Calculated properties

Rh(hfac)(CO)2 adsorbed on Rh(211) precovered with 5.6 CH3 per nm² (1.78 nm² cell, hfac: hexafluoroacetylacetonate) was studied in rev-vdW-DF2, where its minimum Rh(ads)-Rh(surf) bond distance equals 2.61 angstrom, its shortest C–Rh bond length between adsorbate and surface equals 1.99 angstrom, its Rh–C bond length in the adsorbate equals 2.00 angstrom, its max. C-O bond length (adsorbate) equals 1.31 angstrom, its Rh–O bond length in the adsorbate equals 2.07 angstrom and its max. C-C bond length (adsorbate) equals 1.55 angstrom.